Calculated properties

1. Cs4Ca3InCl12 (Im-3m, No. 229): r²SCAN+rVV10 shifted to the HSE06 gap n∞ 1.79, electronic part of the relative permittivity (εel) 3.21, refractive index at 589 nm 1.72, direct absorption edge (α = 1 μm⁻¹) 1.20 eV, theoretical excess of the optical onset over the energy gap 0.17 eV, direct absorption edge (α = 10 μm⁻¹) 1.20 eV
2. CsEuTaS4 (P2_1/m, No. 11): r²SCAN+rVV10 shifted to the HSE06 gap n∞ 2.17, electronic part of the relative permittivity (εel) 4.69, refractive index at 589 nm 2.41, long-wavelength Δn 0.144, birefringence Δn at 589 nm 0.320, direct absorption edge (α = 1 μm⁻¹) 2.19 eV
3. ScNbO4 (Pnc2): r²SCAN shifted to the HSE06 gap n∞ 2.17, electronic part of the relative permittivity (εel) 4.70, refractive index at 589 nm 2.23, long-wavelength Δn 0.135, birefringence Δn at 589 nm 0.147, Abbe coefficient 29
4. K4AsH (C2/c, No. 15): r²SCAN+rVV10 shifted to the HSE06 gap n∞ 2.37, electronic part of the relative permittivity (εel) 5.63, refractive index at 589 nm 2.18, long-wavelength Δn 0.216, birefringence Δn at 589 nm 0.428, direct absorption edge (α = 1 μm⁻¹) 1.21 eV